DFT results

Compound; Symmetry; Functional; Result
monoclinic Hg5N4; C2/m; r²SCAN+rVV10; "electrons per atom (filled shells, Hg 5d) 10; band centre from the valence band top (filled shells, Hg 5d) -6.60 eV; electrons per atom (filled shells, N 2p) 3.1; band centre from the valence band top (filled shells, N 2p) -8.00 eV"
hexagonal Sr2Mg12Sn7; P-6; DFT (r2SCAN); "electrons per atom (filled shells, Sn 5s) 1.7; band centre from the Fermi level (filled shells, Sn 5s) -7.62 eV; electrons per atom (filled shells, Sn 5p) 4.5; band centre from the Fermi level (filled shells, Sn 5p) -2.32 eV"
Er5Ni2Te2; Cmcm; DFT (r2SCAN); "electrons per atom (filled shells, Er 5d) 2.1; band centre from the Fermi level (filled shells, Er 5d) -2.24 eV; electrons per atom (filled shells, Ni 3d) 8.8; band centre from the Fermi level (filled shells, Ni 3d) -2.22 eV; electrons per atom (filled shells, Te 5s) 1.7; band centre from the Fermi level (filled shells, Te 5s) -12.40 eV"
trigonal BaBiNbO6; P-31c; DFT (r2SCAN); "electrons per atom (filled shells, Ba 5p) 6.0; band centre from the valence band top (filled shells, Ba 5p) -9.80 eV; electrons per atom (filled shells, Bi 6s) 1.0; band centre from the valence band top (filled shells, Bi 6s) -8.04 eV; electrons per atom (filled shells, Bi 6p) 1.0; band centre from the valence band top (filled shells, Bi 6p) -3.61 eV"